First-principles data

Q: What does TASK give for HfO2/Ge(001) interface with a nearby oxygen vacancy (0.4 Å into the amorphous HfO2 from interface 1, the upper (001) face of Ge against HfO2, at a site bonded to 2 Ge + 1 Hf) (remark: one site in one model; includes a wider rearrangement of the stack; the carrier is trapped on other atoms nearby; the same calculation in HSE06 missed its lab check)?
A: The effective correlation energy U (charge 0) is 1.61 eV.

Task: estimate the r2SCAN on HSE06 geometries result for a complex of a Mg substitutional on Ga and a Cd substitutional on Ga in GaN (charge -1, spin 1/2, about Cs symmetry, nucleus: Cd with 4 N at 2.14 to 2.25 Å, part of the defect, 2.25 Å from the atom with the most spin).
Answer: net spin on the atom (in its Voronoi cell) 0.045 electrons

Task: estimate the LAK on r2SCAN geometries result for an In atom (bonded to 6 O at 2.15 to 2.27 Å) in amorphous In-Ga-Zn oxide (In:Ga:Zn = 2:3:1) (defect-free, quenched sample 5) (remark: such values missed their lab check, which had only other elements; a learned potential made the glass).
Answer: quadrupole coupling C_Q of ¹¹⁵In -133 MHz

Task: estimate the r2SCAN+rVV10 result for the reaction GaCl3(g) → GaCl2* + Cl* (dissociative adsorption; GaCl2 goes to the P atom and Cl to the Ga atom) at two bonded surface atoms (bare Ga and bare P) on clean GaP(110) (1.25 nm² cell).
Answer: change in the cell's outward dipole (at the transition state, from the surface before the step) -0.28 e Å and change in the cell's outward dipole (with the products adsorbed, from the surface before the step) -0.07 e Å